Computed values

At the DFT (r2SCAN) level, a neutral indium monovacancy (V_{In}) in rhombohedral Zr-Ir-In compound Zr2Ir3In2 in R-3m shows a ΔM_tot per vacancy of 0.00 Bohr magnetons.
At the an optimally tuned hybrid (PBE-based, with a spin-orbit correction) level, kesterite Ag2ZnGeS4 shows a calculated Eg^dir − Eg (optimally tuned hybrid) of 0.00 eV.